Calculated properties

cadmium sulphide (R3m)
functional: hybrid DFT (HSE06)
computed bandgap energy: 2.2 eV
experiment: CdS (phase not stated): band gap = 2.5 eV (macroscopic crystal)

Ni3PtAg5 (Imm2), spins ferromagnetic
functional: hybrid DFT (HSE06)
magnetic moment per atom: 0.3 μB per atom